Computed values

According to DFT-r2SCAN, La2YMg [No. 123] has a ΔEf of -0.03 eV/atom.
At the DFT-r2SCAN level, Ir3Si4 [No. 62] shows a ΔEf of -0.71 eV/atom.
At the DFT-r2SCAN level, LaNbSn [No. 129] shows a ΔEf of -0.47 eV/atom.
At the DFT-r2SCAN level, Ti8Sn2Bi [C2/m] shows a ΔEf of -0.25 eV/atom.